DFT results

Substitutional carbon on the oxygen site paired with substitutional carbon on the oxygen site in baddeleyite (zirconia) (charge +4, at a 3-fold site of O, C1 symmetry, local vibrational mode: the 2nd highest of 3) was studied in DFT-r2SCAN, where its fractional contribution to the mode's kinetic energy from the defect's other carbon atom equals 0.72, its squared amplitude of the normalised mass-weighted eigenvector on one O atom at a distance of 1.37 Å from the defect C equals 0.14 and its squared amplitude of the normalised mass-weighted eigenvector on one O atom at a distance of 1.38 Å from the defect C equals 0.10.